{"compound": "orthorhombic Rb4AuCl3", "space_group": "Cmmm", "system": "at the lattice parameters of Rb4AuBr3", "method": "WC", "calculated smallest valence-to-conduction band gap at the same k-point [eV]": 3.469}
{"compound": "rhombohedral Zn3InGaS6", "space_group": "R3m", "method": "HSE06 hybrid DFT", "remark": "doubtful: the cells may differ in a second way, such as a distortion that only some of them made, so their differences needn't come from the stated change", "calculated smallest valence-to-conduction band gap at the same k-point [eV]": 0.562}